{"compound": "NiGa2GeO6", "space_group": "C2/c", "method": "r²SCAN+U", "site-averaged Ni spin moment (incl. induced contributions) [Bohr magnetons]": 2}
{"compound": "Li₃Cr₃SiO₈", "space_group": "R3̄m, #166", "method": "r²SCAN+U", "site-averaged Cr spin moment (incl. induced contributions) [Bohr magnetons]": 3}
{"compound": "VS₃", "space_group": "P2₁/m, #11", "method": "r2SCAN meta-GGA", "site-averaged V spin moment (incl. induced contributions) [Bohr magnetons]": 0.87}
{"compound": "RhRuF₆", "space_group": "R3̄, #148", "method": "r2SCAN meta-GGA", "site-averaged Ru spin moment (incl. induced contributions) [Bohr magnetons]": 1}
{"compound": "Sr₄RuNbO₈", "space_group": "Cmmm, #65", "method": "r2SCAN meta-GGA", "site-averaged Ru spin moment (incl. induced contributions) [Bohr magnetons]": 1}
{"compound": "Sr₂PdIrO₆", "space_group": "C2/m, #12", "method": "r2SCAN meta-GGA", "site-averaged Ir spin moment (incl. induced contributions) [Bohr magnetons]": 3}
{"compound": "TaCo₄Zn", "space_group": "F4̄3m, #216", "method": "r2SCAN meta-GGA", "site-averaged Co spin moment (incl. induced contributions) [Bohr magnetons]": 1.3}
{"compound": "BiMnIn₂S₆", "space_group": "P1̄, #2", "method": "r2SCAN meta-GGA", "site-averaged Mn spin moment (incl. induced contributions) [Bohr magnetons]": 4}
{"compound": "LiAc₂MoO₆", "space_group": "P2₁/c, #14", "method": "r²SCAN+U", "site-averaged Mo spin moment (incl. induced contributions) [Bohr magnetons]": 1}
{"compound": "Na₂WF₆", "space_group": "P4₂/mnm, #136", "method": "r²SCAN+U", "site-averaged W spin moment (incl. induced contributions) [Bohr magnetons]": 2}
{"compound": "Sr₃FeTa₂O₉", "space_group": "C2/m, #12", "method": "r²SCAN+U", "site-averaged Fe spin moment (incl. induced contributions) [Bohr magnetons]": 4}
{"compound": "CsMnPO3F3", "space_group": "C2221", "method": "r²SCAN+U", "site-averaged Mn spin moment (incl. induced contributions) [Bohr magnetons]": 4}
{"compound": "Ba₄TaAs₄", "space_group": "P4₂/nmc, #137", "method": "r2SCAN meta-GGA", "site-averaged Ta spin moment (incl. induced contributions) [Bohr magnetons]": 0.96}
{"compound": "RuBr₃ (ruthenium(III) bromide)", "space_group": "P6₃/mcm, #193", "method": "r2SCAN meta-GGA", "site-averaged Ru spin moment (incl. induced contributions) [Bohr magnetons]": 0.25}
{"compound": "EuAuIn₂", "space_group": "Cmcm, #63", "method": "r²SCAN+U", "site-averaged Eu spin moment (incl. induced contributions) [Bohr magnetons]": 7.18}
{"compound": "Sr₂MnPdO₆", "space_group": "R3̄, #148", "method": "r²SCAN+U", "site-averaged Mn spin moment (incl. induced contributions) [Bohr magnetons]": 3}
{"compound": "ordered Rb₀.₅K₀.₅FeBr₄", "space_group": "P1̄, #2", "method": "r²SCAN+U+rVV10", "site-averaged Fe spin moment (incl. induced contributions) [Bohr magnetons]": 5}
{"compound": "LiYMo₃O₈", "space_group": "P3m1, #156", "method": "r2SCAN meta-GGA", "site-averaged Mo spin moment (incl. induced contributions) [Bohr magnetons]": 1.53}
{"compound": "BaNi₂F₈", "space_group": "C2, #5", "method": "r²SCAN+U", "site-averaged Ni spin moment (incl. induced contributions) [Bohr magnetons]": 1}
{"compound": "MnGeO₄", "space_group": "I4₁md, #109", "method": "r²SCAN+U", "site-averaged Mn spin moment (incl. induced contributions) [Bohr magnetons]": 3}
{"compound": "AgMgZnF₆", "space_group": "C2/c, #15", "method": "r2SCAN meta-GGA", "site-averaged Ag spin moment (incl. induced contributions) [Bohr magnetons]": 1}
{"compound": "Ba3MgRu2O9", "space_group": "P63/mmc", "method": "r2SCAN meta-GGA", "remark": "With all its spins parallel, the crystal lies 276 meV per spin above this order in r2SCAN, which is far more than in the model. So its spins don't follow the model, and none of these values can be relied on", "site-averaged Ru spin moment (incl. induced contributions) [Bohr magnetons]": 2.75}
{"compound": "Ag₂FeF₅", "space_group": "Immm, #71", "method": "r²SCAN+U", "site-averaged Fe spin moment (incl. induced contributions) [Bohr magnetons]": 5}
{"compound": "Na₂CuPt₂O₆", "space_group": "C2/m, #12", "method": "r²SCAN+U", "site-averaged Cu spin moment (incl. induced contributions) [Bohr magnetons]": 1}
{"compound": "FeV(PO₄)₂(OH)₂", "space_group": "P1̄, #2", "method": "r²SCAN+U", "site-averaged Fe spin moment (incl. induced contributions) [Bohr magnetons]": 5}
{"compound": "C₁₂H₂₂CoO₆", "space_group": "P1̄, #2", "method": "r²SCAN+rVV10", "site-averaged Co spin moment (incl. induced contributions) [Bohr magnetons]": 3}
{"compound": "Co₂Ta₂O₇", "space_group": "C2/m, #12", "method": "r²SCAN+U", "site-averaged Co spin moment (incl. induced contributions) [Bohr magnetons]": 3}
{"compound": "Sr₂NiPaO₆", "space_group": "C2/m, #12", "method": "r²SCAN+U", "site-averaged Ni spin moment (incl. induced contributions) [Bohr magnetons]": 1}
{"compound": "SrLa₂Mn₂O₇", "space_group": "I4/mmm, #139", "method": "r2SCAN meta-GGA", "site-averaged Mn spin moment (incl. induced contributions) [Bohr magnetons]": 3.99}
{"compound": "La3MoO7", "space_group": "Cmcm", "method": "r²SCAN+U", "site-averaged Mo spin moment (incl. induced contributions) [Bohr magnetons]": 1}
{"compound": "Mg₂NiO₃", "space_group": "C2/m, #12", "method": "r²SCAN+U", "site-averaged Ni spin moment (incl. induced contributions) [Bohr magnetons]": 2}
{"compound": "Mg₁₄CoVO₁₆", "space_group": "P4/mmm, #123", "method": "r2SCAN meta-GGA", "site-averaged Co spin moment (incl. induced contributions) [Bohr magnetons]": 2.91, "site-averaged V spin moment (incl. induced contributions) [Bohr magnetons]": 2.93}